formula	space group	system	theory	remark	result
half-Heusler ScAuSn	F-43m	Au_i center, growth conditions most conducive to defect formation	r²SCAN with HSE06 band edges	-	E_form at the VBM (q = +1) 1.35 eV; E_form at the VBM (q = 0) 1.30 eV; E_form at the VBM (q = -1) 1.36 eV
Mg4TeSe3	R3m	V_Mg center, at (0, 0, 0), Wyckoff 3a	r²SCAN+rVV10 with HSE06 band edges	further charges may be stable	double acceptor level (1-/2-) above Ev 1.96 eV; double acceptor level (1-/2-) below Ec 0.50 eV
Ba2GeO4	P2_1/c	F_O center, Wyckoff 4e, x = 0.3, y = 0.51, z = 0.07	r²SCAN with HSE06 band edges	-	transition level (1+/1-) above Ev 3.82 eV; transition level (1+/1-) below Ec 2.01 eV
ZnBeTe2	Pmn21	(100) surface, ending in ZnBeTe2 over ZnBeTe2	r²SCAN+rVV10	-	outward relaxation of surface Zn atoms relative to the slab center -0.40 Å; outward relaxation of surface Be atoms relative to the slab center -0.59 Å
YCuOSe	P4/nmm	(101) facet, terminated by Se over CuO, from the bulk band edges	HSE06	-	ionization potential 5.54 eV
Cu3POSe3	Cm	small electron polaron	r²SCAN	no self-trapped carrier was found	stabilisation energy of the self-trapped state 0.00 eV
monoclinic ZrO2	-	migration of the F_O–V_O pair, q=+3	RPA+ on r²SCAN's orbitals	The guest and the vacancy have formal charges of one sign, so they may repel, and be kept together only by the definition; this method missed its lab check	migration barrier in the (1 0 0) plane 1.27 eV
zinc-blende SiGe	F-43m	vacancy of Si next to interstitial H, an ordered alloy	HSE06	another spin is within 0.1 eV	μ_spin(q = -1) 2 μ_B